{"formula": "TS-1 of the aqueous oxidation of the Si–Ge bond of Si(OH)3–Ge(SiH3)3 (cluster representing SiGe) by H2O2", "case": "3 further explicit waters, etchant at 1 mol/L, multistep oxidation; at this point: Si-O forms and H transfer", "xc": "ωB97M-V/SMD//B3LYP-D4", "Wiberg index of the scissile Si–Ge bond to the leaving group": 0.81, "intrinsic atomic orbital (IAO) charge on the Si center [e]": 1.58, "IAO charge on the leaving Ge [e]": -0.39, "Wiberg bond index (WBI) for the incipient Si–O bond": 0.35}
{"formula": "first intermediate in the aqueous oxidation of the Si-Ge bond of SiF3-Ge(SiH3)3 (a cluster model of SiGe) by peracetic acid", "case": "3 further explicit waters, etchant at 1 mol/L, multistep oxidation; at this point: adduct", "xc": "ωB97M-V/SMD//B3LYP-D4", "Wiberg index of the scissile Si–Ge bond to the leaving group": 0.81, "intrinsic atomic orbital (IAO) charge on the Si center [e]": 1.70, "IAO charge on the leaving Ge [e]": -0.37, "Si–O Wiberg index for the newly created bond": 0.55}